{"formula": "RbCsK3F5", "sg": "No. 8", "xc": "HSE06 hybrid DFT", "G_VRH [GPa]": 14.43, "polycrystalline Young's modulus (Hill) [GPa]": 36.73, "largest normal-mode wavenumber at the simulation cell's Brillouin-zone center [cm-1]": 246.3, "energy relative to the composition-weighted average of RbK4F5 and RbCs4F5 in their C2/m forms [meV atom⁻¹]": 13.96, "Hill-averaged Poisson ratio": 0.273, "aggregate compressional wave velocity VP [km/s]": 3.750}
{"formula": "Ba2PbSnO6", "sg": "No. 12", "xc": "DFT (PBEsol)", "remark": "doubtful", "directionally averaged hole effective mass (harmonic mean) [m_0]": 1.609}
{"formula": "La2Zr2O5Te2", "sg": "I4/mmm", "case": "at 6 GPa", "xc": "PET-MAD-S 1.6 (machine-learned potential)", "minimum optical phonon frequency ω_min at the Γ point (imaginary modes negative) [cm-1]": 43.65}
{"formula": "Cd2Sn2S3Te", "sg": "Amm2", "case": "on the lattice of Pb2Sn2S3Te", "xc": "DFT-LDA", "density of electronic states g(E) within roughly 0.2 eV on either side of the Fermi level [states/eV per atom]": 0.181}
{"formula": "MgRhCu2", "sg": "No. 123", "xc": "PET-OMat-S (machine-learned potential)", "remark": "without LO-TO splitting", "highest phonon wavenumber at q = 0 (without LO–TO splitting) [cm-1]": 317}
{"formula": "CsKAgSb", "sg": "P21/m", "case": "-3.6% biaxial strain in the (001) plane", "xc": "r2SCAN meta-GGA", "energy relative to the unstrained structure [meV atom⁻¹]": 5.157, "average in-plane stress (tensile positive) [GPa]": -0.578}
{"formula": "Mg2SiSn", "sg": "I4/mmm", "xc": "r2SCAN+D3(BJ)", "calculated energy band gap [eV]": 0.00}
{"formula": "Sr4O2SBr2", "sg": "C2/m", "xc": "DFT (PBEsol)", "remark": "doubtful", "directionally averaged hole effective mass (harmonic mean) [m_0]": 1.161}